Computed values

(10-13)-oriented MnIrGa surface [P63/mmc] / r2SCAN / surface formation energy 1.4 J/m2
K12PdTi11S30 [P1] / r2SCANh / ΔHf -1.5 eV atom⁻¹
Na2SrO2 [P-3m1] / HSE06 / calculated band gap 4.3 eV
Co2BeAl [Fm-3m] / PBEsol / bulk modulus B 201 GPa
Na2Ti2As2O [I4/mmm] / r2SCAN / density 4.06 g/cm3 / decomposition energy (negative if stable) -37 meV/atom / cohesive energy of the solid 4.31 eV atom⁻¹
Y3MnSi5 [P-62m] / r2SCAN / site magnetic moment (max.) 2.98 μB / Js 0.19 T / abs(P(EF)) 5 % / energetic preference for ferromagnetism over the lowest-lying alternative ordering 32 meV per magnetic atom
KHf3V8O24 [P1] / HSE06 / cell volume per atom 14 A^3/atom
AgCd2InSe4 [I-42m] / HSEsol / total magnetic moment per atom 0.0 μB/atom
TiTa4N5 [P-62m] / r2SCAN / bulk modulus B 316 GPa
Ca7PtTa16O48 [I4/mmm] / r2SCANh / calculated Eg^SOC 2.69 eV / density 7.44 g/cm3 / decomposition energy (negative if stable) 81 meV/atom
HfTi4C4N [R-3m] / r2SCAN / cell volume per atom 10 A^3/atom
Sm3Ru4Ge13 [Pm-3n], compare: mixture / RPBE (remark: 4f levels left out) / electronic band gap from the Hammer–Hansen–Nørskov (RPBE) functional 0.00 eV
PtSi2 [Fm-3m], phosphorus dissolved at low concentration / r2SCAN / ΔH_sol(P) 0.70 eV / dissolution energy of phosphorus at saturation 1.39 eV / P solute misfit volume ΔV 1.7 Å^3 / change in heat of solution ΔH_sol on going from the elemental reference to saturation 0.68 eV
FeNiB2 [Pmmn] / r2SCAN / density 7.12 g/cm3 / decomposition energy (negative if stable) -4 meV/atom / cohesive energy of the solid 5.69 eV atom⁻¹ / density of states at the Fermi energy 0.21 per eV per atom
La2Mo6S9 [P-1] / r2SCAN / total magnetic moment per atom 0.0 μB/atom
Sr7Sn23Sb2O32 [P1] / HSE06 / calculated Eg^SOC 1.21 eV / density 5.59 g/cm3 / decomposition energy (negative if stable) 117 meV/atom
ZrCu2Si2 [I4/mmm] / r2SCAN / total magnetic moment per atom 0.0 μB/atom
Ir2SnSi2 [I4/mmm] / r2SCAN+rVV10 / ΔHf -0.3 eV atom⁻¹
Ir4Si3As2Te3 [P-1] / r2SCAN+rVV10 / cell volume per atom 19 A^3/atom
PbLu6Bi9Te24 [Cm] / r2SCAN+rVV10 / ΔHf -0.7 eV atom⁻¹
MgGe4Te2 [R-3m] / r2SCAN+rVV10 / density 5.17 g/cm3 / decomposition energy (negative if stable) 71 meV/atom / cohesive energy of the solid 3.54 eV atom⁻¹ / density of states at the Fermi energy 0.08 per eV per atom
double perovskite Sr2ZnIrO6 [P21/c] / r2SCAN / site magnetic moment (max.) 1.14 μB / Js 0.00 T / energetic preference for ferromagnetism over the lowest-lying alternative ordering -42 meV per magnetic atom
CaBe2Sb2 [P-3m1] / r2SCAN+rVV10 / calculated band gap 0.5 eV
La14Zn10O31 [Pm] / r2SCAN+U / total magnetic moment per atom 0.0 μB/atom